Within r2SCAN, olivine-type Mg2SiS4 (Pnma) is found to have a cell volume per atom of 20.0 Å³ per atom.

Y3FeAl3Si2 (No. 189) was studied in r2SCAN, where its maximum local magnetic moment equals 2.17 Bohr magnetons, its saturation magnetic polarisation Js equals 0.00 T, its abs(P(EF)) equals 0.00 % and its energy by which FM order is favored over the best competing order equals -225 meV per magnetic atom.

Within PBEsol+DMFT at 600 K with a fixed double counting, paramagnetic, Mn2Pd3CuIn2 (R3m) is found to have a DMFT-calculated electronic gap of the paramagnet of 0.0 eV, a largest instantaneous local magnetic moment along one axis from DMFT of 4.06 Bohr magnetons and a largest dynamically screened local magnetic moment along a single axis in the paramagnetic phase (DMFT) of 3.97 Bohr magnetons.

Within r2SCAN, Mn2FeIrP2 (No. 26) is found to have a maximum local magnetic moment of 3.71 Bohr magnetons, a saturation magnetic polarisation Js of 0.00 T, an abs(P(EF)) of 0.00 % and an energy by which FM order is favored over the best competing order of -9 meV per magnetic atom.